Calculated properties

crystal; symmetry; theory; formation energy [eV/atom]
Sr2Cr3As2O2; I4/mmm; r²SCAN; -1.56